Hf2ZrCrC4 (C2/m) by PET-OMat-S (machine-learned potential) (remark: without LO-TO splitting) -> highest optical phonon frequency at Γ 694 1/cm
ordered Sn$_{0.5}$Ge$_{0.5}$Te (Cm) by revPBE (remark: without LO-TO splitting) -> highest optical phonon frequency at Γ 154 1/cm
ordered Sn$_{0.5}$Ge$_{0.25}$Si$_{0.25}$ (P-4m2), +1% biaxial strain in (001), no Poisson relaxation by GFN1-xTB (tight binding) (remark: without LO-TO splitting) -> highest optical phonon frequency at Γ 330 1/cm
CuF (copper monofluoride) (P6$_3$mc) by PET-OMAD-S (machine-learned potential) (remark: without LO-TO splitting) -> highest optical phonon frequency at Γ 429 1/cm
CuAlAsCl (R3m) by PET-OMat-S (machine-learned potential) (remark: without LO-TO splitting) -> highest optical phonon frequency at Γ 385 1/cm
CdBaOS (Cmcm) by r²SCAN (remark: without LO-TO splitting) -> highest optical phonon frequency at Γ 563 1/cm
L10-ordered GaMn, at 6 GPa by PBE (remark: without LO-TO splitting) -> highest optical phonon frequency at Γ 280 1/cm
ordered Ta$_{0.4}$Nb$_{0.6}$P (P-6m2) by PET-MAD-S 1.6 (machine-learned potential) (remark: without LO-TO splitting) -> highest optical phonon frequency at Γ 405 1/cm
Al$_2$Co (P-3m1), at 8 GPa by PBEsol (remark: without LO-TO splitting) -> highest optical phonon frequency at Γ 391 1/cm
Mg$_4$Hg$_2$Se$_5$Te (P3m1) by SevenNet-l3i5 (machine-learned potential) (remark: without LO-TO splitting) -> highest optical phonon frequency at Γ 271 1/cm
GaS, sheet, +0.5% uniaxial strain in its plane, at right angles to a shortest lattice vector by RPBE (remark: without LO-TO splitting) -> highest optical phonon frequency at Γ 346 1/cm
Cd$_7$S$_5$Se$_2$ (I-4m2) by Stillinger-Weber (force field) (remark: without LO-TO splitting) -> highest optical phonon frequency at Γ 380 1/cm
rock-salt SnSe (Fm-3m), +1.5% uniaxial strain along [001] by LDA (remark: without LO-TO splitting) -> highest optical phonon frequency at Γ 52 1/cm
ZnCuHf$_2$Si$_4$ (P-4m2) by PET-OMAD-S (machine-learned potential) (remark: without LO-TO splitting) -> highest optical phonon frequency at Γ 366 1/cm
InSc$_2$YN$_4$ (P2/m), uniaxially strained by +1% along [001], zero transverse strain by PBE (remark: without LO-TO splitting) -> highest optical phonon frequency at Γ 587 1/cm
TaS$_2$ (tantalum disulphide), atomically thin sheet, in-plane strain: -1.2%, biaxial by PBE (remark: without LO-TO splitting) -> highest optical phonon frequency at Γ 391 1/cm